First-principles data

Crystal, Symmetry, Theory, Result
BaLaTi2O5N, P1, DFT (r2SCAN), calculated smallest direct gap 2.02 eV
lanthanum magnesium phosphide (LaMgP2), P21/c, hybrid DFT (HSE06), calculated smallest direct gap 0.97 eV
Lu2Sc2Hf3O12, P-1, hybrid DFT (HSE06), calculated smallest direct gap 6.22 eV
RhPS, Pbca, hybrid DFT (HSE06), calculated smallest direct gap 2.13 eV; calculated band gap including spin-orbit coupling 2.03 eV
Zn3AsP, P42/nmc, hybrid DFT (HSE06), calculated smallest direct gap 0.99 eV; density 5.07 g/cm3; E_hull (compound itself excluded from the hull) 0 meV/atom
BeSiB2S6, C2, hybrid DFT (HSE06), calculated smallest direct gap 3.05 eV
Rb2TeSeS, Cc, r2SCAN+rVV10, calculated smallest direct gap 1.21 eV
selenium monosulfide, P3221, r2SCAN+D4, calculated smallest direct gap 1.97 eV